Computed values

WC predicts that Ni3Co2 (C2/m) has a magnetic moment of 1.06 Bohr magnetons per atom.
DFT-r2SCAN gives the (001) surface plane of trirutile-type nickel tantalate (18.0-Å-thick slab) a magnetic moment of 0.22 Bohr magnetons per atom.
r2SCAN+D3(BJ)-ATM gives CuCd2P2O8 (P-1) a magnetic moment of 0.08 Bohr magnetons per atom.
DFT-HSE06 predicts that Co2RuLa (R3m) has a magnetic moment of 1.01 Bohr magnetons per atom.
PBEsol+SOC predicts that Al2AgCo (P-3m1) has a magnetic moment of 0.18 Bohr magnetons per atom.
DFT-r2SCAN gives the (010) surface plane of In2Co (Fddd) (9.4-Å-thick slab) a magnetic moment of 0.42 Bohr magnetons per atom.
LDA (VWN) predicts that AlPtCoMn (F-43m) has a magnetic moment of 1.24 Bohr magnetons per atom.
SCAN gives VTiNb2O8 (Cmmm) a magnetic moment of 0.24 Bohr magnetons per atom.
DFT-PBEsol gives the (110) surface plane of fcc nickel (6.1-Å-thick slab) a magnetic moment of 0.68 Bohr magnetons per atom.
DFT-HSE06 predicts that the (100) surface plane of Mn2GdSi2 (I4/mmm) (3.9-Å-thick slab) has a magnetic moment of 3.10 Bohr magnetons per atom.
DFT-HSE06 predicts that the (10-10) surface plane of InPt2Gd (P63/mmc) (7.9-Å-thick slab) has a magnetic moment of 1.84 Bohr magnetons per atom.
DFT-PBEsol predicts that Ag2Cu3F8 (C2/m) has a magnetic moment of 0.23 Bohr magnetons per atom.
DFT-HSE06 predicts that the (010) surface of MnIr5 (Cmmm) (5.7 Å film) has a magnetic moment of 0.41 Bohr magnetons per atom.
DFT (LDA) predicts that U2Ni3Al (P63/mmc) has a magnetic moment of 0.19 Bohr magnetons per atom.
DFT-HSE06 predicts that the (0001) surface plane of Al4Pt2Ti (R-3m) (13.8-Å-thick slab) has a magnetic moment of 0.15 Bohr magnetons per atom.
v2-sregTM predicts that the (110) surface plane of AuPt2Fe (P4/mmm) (7.8-Å-thick slab) has a magnetic moment of 0.98 Bohr magnetons per atom.
DFT (LDA) gives the (100) surface of Ir2CoZn (I-4m2) (9.2 Å film) a magnetic moment of 0.19 Bohr magnetons per atom.
DFT-HSE06 gives an ultrathin sheet of Mn2TaS6 (C2/m) (1 layer thick) (remark: doubtful: the k-mesh, or the interpolation on it, may be too coarse) a magnetic moment of 0.75 Bohr magnetons per atom.
DFT-PBEsol gives D03 trimanganese silicide (remark: doubtful) a magnetic moment of 0.27 Bohr magnetons per atom.
DFT-PBEsol predicts that Ni10PtPdFe4 (P2/m) has a magnetic moment of 1.18 Bohr magnetons per atom.
AM05 gives the (100) surface plane of Pd6MnMg (I4mm) (3.9-Å-thick slab) a magnetic moment of 0.60 Bohr magnetons per atom.
DFT-r2SCAN gives RuFrF6 (R-3m) a magnetic moment of 0.38 Bohr magnetons per atom.
DFT-r2SCAN predicts that the (100) surface of Co3Pt (I4/mmm) (3.6 Å film) has a magnetic moment of 1.64 Bohr magnetons per atom.
DFT-HSE06 predicts that the (010) surface plane of CuPd6Fe2 (Fmmm) (10.9-Å-thick slab) has a magnetic moment of 0.99 Bohr magnetons per atom.
DFT-r2SCAN predicts that Ni4Pd2RuFeB4 (Amm2) has a magnetic moment of 0.26 Bohr magnetons per atom.
DFT-r2SCAN predicts that Co7Fe (P-6m2) has a magnetic moment of 1.87 Bohr magnetons per atom.
DFT-PBEsol predicts that Cd12Gd3La (P-6m2) has a magnetic moment of 1.37 Bohr magnetons per atom.
DFT-r2SCAN gives the (11-20) surface of Zr2VC (P63/mmc) (8.0 Å film) (remark: doubtful: the cells may differ in a second way, such as a distortion that only some of them made, so their differences needn't come from the stated change) a magnetic moment of 0.49 Bohr magnetons per atom.
DFT-r2SCAN predicts that the (10-11) surface of Co2PtNi2 (R-3m) (4.4 Å film) has a magnetic moment of 1.23 Bohr magnetons per atom.
optPBE-vdW predicts that the (110) surface plane of Al3Ni2Mn (P4/mmm) (5.9-Å-thick slab) has a magnetic moment of 0.42 Bohr magnetons per atom.
DFT-r2SCAN predicts that CoAuIn (Imma) has a magnetic moment of 0.50 Bohr magnetons per atom.
DFT-PBEsol gives ZnCuSn2O6 (R3) a magnetic moment of 0.10 Bohr magnetons per atom.